Computed values

Task: estimate the DFT (r2SCAN) result for V₂Al₃Zn₃ in C222 (remark: doubtful).
Answer: bulk modulus 118 GPa

Q: What does r²SCAN+rVV10 give for Sr₃Ti₂ZrO₉ in P3̄m1?
A: The volume is 12.6 Å³/atom.

Task: estimate the DFT (PBEsol) result for NbMo4Pt2Rh in P-4m2.
Answer: bulk modulus 266 GPa

Task: estimate the PET-OMAD-S (machine-learned potential) result for SrCuSeF in P4/nmm (remark: without LO-TO splitting).
Answer: highest zone-center phonon frequency 296 cm-1

Task: estimate the PET-MAD-S 1.6 (machine-learned potential) result for CuSnBi in P6₃mc (under an applied pressure of 2 GPa) (remark: without LO-TO splitting).
Answer: highest zone-center phonon frequency 176 cm-1

Task: estimate the WC result for CoSc₃N in Pm3̄m.
Answer: density of states within about 0.2 eV of the Fermi level 1.398 states/eV per atom, spin polarisation near the Fermi level 0.14 % and largest spin moment on one atom 0.970 μB

Q: What does MACE-MPA-0 (machine-learned potential) give for La2AgCuSi2 in P-6m2 (remark: without LO-TO splitting)?
A: The highest zone-center phonon frequency is 262 cm-1.

Q: What does rSCAN give for ordered PbBrI₀.₇₅Cl₀.₂₅ in Cm (remark: doubtful: it includes the strain energy of another functional's geometry)?
A: The energy of mixing from PbBrI and PbBrCl in the P21/m structure is 11.82 meV/atom.

Experiment gives unstrained C (graphite, P63/mmc) a highest zone-centre phonon of 1587 cm⁻¹ (single crystal, E1u mode, infrared-active).
Task: estimate the rVV10 result for graphite (C) in P6₃/mmc (under uniaxial strain of +2% in the [11̄00] direction) (remark: doubtful; without LO-TO splitting).
Answer: highest zone-center phonon frequency 1542 cm-1

Task: estimate the DFT (r2SCAN) result for BaAg₂SnS₂Se₂ in C2.
Answer: lowest optical phonon at the zone centre (negative if imaginary) 39.87 cm⁻¹

Q: What does DFT (r2SCAN) give for RuWO₅ in Amm2?
A: The lattice constant a is 3.728 Å, the lattice constant b is 3.913 Å, the lattice constant c is 12.32 Å, the density is 6.740 g/cm³ and the mean distance to the nearest neighbour is 1.876 Å.

Q: What does r²SCAN0 give for YSc₃O₈ in Cm (biaxial ε_∥ = +0.8%, (010) plane)?
A: The calculated smallest direct gap is 6.603 eV.

Task: estimate the DFT (PBEsol) result for Cu2ZnSiS2Te2 in C2.
Answer: hole mass (harmonic mean over directions) 0.314 m_e, shear modulus (Hill average) 30.70 GPa, Young's modulus (Hill average) 80.70 GPa, Poisson's ratio (Hill average) 0.314 and longitudinal speed of sound in a polycrystal 4.649 km/s

Task: estimate the DFT (r2SCAN) result for SrPdAu₄ in P6̄m2.
Answer: phonon-limited resistivity at 300 K 13.2 μΩ cm

Q: What does DFT (r2SCAN) give for ordered Cd₀.₅Mg₀.₅S₀.₅Te₀.₅ in Pmm2 (biaxial ε_∥ = -1.5%, (100) plane)?
A: The energy relative to the unstrained cell is 3.096 meV/atom and the mean in-plane stress, positive in tension is -1.141 GPa.

Q: What does DFT (PBEsol) give for Zr₃Ta₃SiAs₂ in P6̄2m?
A: The lowest optical phonon at the zone centre (negative if imaginary) is -55.69 cm⁻¹.

Q: What does TASK give for CsRbCaCl₄ in I4mm (biaxial ε_∥ = -2.4%, (001) plane)?
A: The calculated smallest direct gap is 7.453 eV.

Q: What does DFT (PBEsol) give for B₅NAs₄ in Imm2 (remark: doubtful: the gap is so narrow that the bands may be inverted)?
A: The hole mass (harmonic mean over directions) is 0.244 m_e.

Q: What does PET-OMat-S+D3(BJ) (machine-learned potential) give for KCaCoH₆ in F4̄3m?
A: The lowest optical phonon at the zone centre (negative if imaginary) is 152.4 cm⁻¹.

Task: estimate the DFT (PBEsol) result for Ba₂Sn₃O₈ in C2/m (biaxial ε_∥ = -0.75%, (001) plane).
Answer: lowest optical phonon at the zone centre (negative if imaginary) 91.68 cm⁻¹

Q: What does PET-MAD-S 1.6 (machine-learned potential) give for ZrAgInAl in Pmmm (remark: without LO-TO splitting)?
A: The highest zone-center phonon frequency is 286 cm-1.

Task: estimate the optB88-vdW result for PdPtGe₂S₄Se₂ in Cm.
Answer: volume 23.1 Å³/atom

Q: What does PET-OMat-S (machine-learned potential) give for ScNbCo4 in F-43m (+2% biaxial strain in the (110) plane)?
A: The energy relative to the unstrained cell is 8.812 meV/atom and the mean in-plane stress, positive in tension is 5.097 GPa.

Task: estimate the BEEF-vdW result for Cu₂CdSnTe₄ in I4̄2m (under uniaxial strain of +1.6% in the [001] direction).
Answer: lowest optical phonon at the zone centre (negative if imaginary) 39.15 cm⁻¹